| crystal | symmetry | case | theory | remark | principal component of A(¹⁷⁷Hf) with the smallest absolute value [MHz] | ¹⁷⁷Hf principal hyperfine coupling constant (middle by magnitude) [MHz] | ¹⁷⁷Hf A-tensor eigenvalue of largest magnitude [MHz] |
|---|---|---|---|---|---|---|---|
| HfO2 | Pca21 | Si on Hf's site next to a vacancy of O, charge +1, spin 1/2, on the O site with 4 Hf at a mean 2.18 Å, about C1 symmetry, nucleus: Hf with 6 O at 2.05 to 2.24 Å, 3.37 Å from the atom with the most spin | HSE06 | hardly checked against measurements for such a metal; the electron may be partly the host's own; the orbital term is left out, and may be large; the isotropic part lacks core polarization | 13.2 | 16.0 | 36.5 |